Calculated properties

Calculations on the (100) surface of Cs3H2F (I4/mmm) (4.3 Å film) with PET-MAD-S 1.6 (machine-learned potential) yield a surface energy of 0.20 J/m².

With SevenNet-l3i5 (machine-learned potential), we obtain for a (001) slab of Sr2Au (Pnnm) (4.5 Å film) a surface energy of 0.27 J/m².

With LDA, we obtain for a (110) slab of VN (I41md) (7.5 Å film) (remark: doubtful: it includes the strain energy of another functional's geometry) a surface energy of 3.81 J/m².

With EAM (force field), we obtain for a (110) slab of Au (C2/m) (9.9 Å film) a surface energy of 0.92 J/m². Experimentally, Au (fcc, Fm-3m) has a mean surface energy of 1.4 J/m².

Calculations on a (001) slab of RbAgS3 (C2/c) (3.5 Å film) with HSE06 yield a surface energy of 0.09 J/m².

With PET-MAD-S 1.6+D3(BJ) (machine-learned potential), we obtain for a (100) slab of Cu2SiS3 (Cmc21) (16.2 Å film) a surface energy of 0.46 J/m².

Calculations on a (11-20) slab of PdAuSnSb (P3m1) (6.3 Å film) with r²SCAN yield a surface energy of 0.80 J/m².

Calculations on a (11-20) slab of KHBr2 (P63/mmc) (10.2 Å film) with r²SCAN yield a surface energy of 0.12 J/m².

With GGA-PBEsol, we obtain for the (10-10) surface of Ca3PdIn3Ge2 (P-62m) (18.9 Å film) a surface energy of 0.97 J/m².

With rVV10+SOC, we obtain for a (110) slab of MgNbCo2 (Fm-3m) (4.2 Å film) (remark: doubtful: it includes the strain energy of another functional's geometry) a surface energy of 1.89 J/m².

With LDA, we obtain for a (110) slab of Ba5Mg4Ga (P4/mmm) (8.8 Å film) (remark: doubtful: it includes the strain energy of another functional's geometry) a surface energy of 0.51 J/m².

With HSE06, we obtain for a (100) slab of Ni3GeSe4 (I-42m) (8.1 Å film) (remark: doubtful: it includes the strain energy of another functional's geometry) a surface energy of 0.49 J/m².

Calculations on the (110) surface of Sc3CuO (Cmcm) (12.5 Å film) with MACE-MPA-0 (machine-learned potential) yield a surface energy of 1.37 J/m².

With revTPSS, we obtain for a (001) slab of AlSiP3 (Pnma) (9.1 Å film) (remark: doubtful: it includes the strain energy of another functional's geometry) a surface energy of 0.73 J/m².

With HSEsol, we obtain for a (010) slab of Mn2Ag2AlS6 (C2/m) (10.1 Å film) (remark: doubtful: it includes the strain energy of another functional's geometry) a surface energy of 0.37 J/m².

Calculations on a (100) slab of SrMg2InSn (I4mm) (9.3 Å film) with GGA-PBEsol yield a surface energy of 0.83 J/m².

With r²SCAN, we obtain for a (100) slab of BaMgCuAs2 (I-4m2) (6.3 Å film) a surface energy of 0.88 J/m².

With r2SCAN+SOC, we obtain for a (010) slab of KTlCdSnTe4 (I222) (8.4 Å film) a surface energy of 0.17 J/m².

With r²SCAN, we obtain for a (100) slab of HfCuSiAs (P4/nmm) (3.6 Å film) a surface energy of 1.49 J/m².

With MACE-MPA-0 (machine-learned potential), we obtain for a (11-20) slab of U2AsN2 (P-3m1) (7.6 Å film) a surface energy of 1.28 J/m².

With LDA, we obtain for the (0001) surface of Ni2Se3 (R-3c) (7.8 Å film) (remark: doubtful: it includes the strain energy of another functional's geometry) a surface energy of 0.46 J/m².

Calculations on a (100) slab of MgPtPd4 (Cmmm) (7.8 Å film) with PET-OMat-S (machine-learned potential) yield a surface energy of 1.48 J/m².

Calculations on a (001) slab of RhPt8Al2 (C2/m) (11.8 Å film) with HSEsol (remark: doubtful: it includes the strain energy of another functional's geometry) yield a surface energy of 2.13 J/m².

With r2SCAN+rVV10, we obtain for a (110) slab of AgCu9 (Pmmm) (8.3 Å film) a surface energy of 1.72 J/m².

With GGA-PBEsol, we obtain for a (010) slab of CdZn3S3Te (Cm) (5.9 Å film) a surface energy of 0.29 J/m².

With r²SCAN, we obtain for the (10-10) surface of La6ZnBi2 (P-62m) (22.4 Å film) a surface energy of 0.77 J/m².

With GGA-PBEsol, we obtain for the (001) surface of rock-salt TaC (Fm-3m) (11.1 Å film) a surface energy of 1.86 J/m². As measured, TaC (phase not stated) has a mean surface energy of 1.29 J/m² (1373 K).

Calculations on the (100) surface of Y2Zn2Al (P4/mbm) (10.4 Å film) with HSE12 (remark: doubtful: it includes the strain energy of another functional's geometry) yield a surface energy of 1.25 J/m².

With HISS, we obtain for the (100) surface of AgHg2AlS4 (I-42m) (8.6 Å film) (remark: doubtful: it includes the strain energy of another functional's geometry) a surface energy of 0.40 J/m².

With PET-MAD-S 1.6+D3(BJ) (machine-learned potential), we obtain for a (010) slab of CdSnAsSb (Cc) (17.9 Å film) a surface energy of 0.62 J/m².

Calculations on a (11-20) slab of Ti4SnPN2 (P-6m2) (4.7 Å film) with HSE06 (remark: doubtful: it includes the strain energy of another functional's geometry) yield a surface energy of 1.74 J/m².

With GAM, we obtain for a (110) slab of K2MnHgCl6 (P-1) (10.8 Å film) (remark: not the ground state; doubtful: it includes the strain energy of another functional's geometry) a surface energy of 0.07 J/m².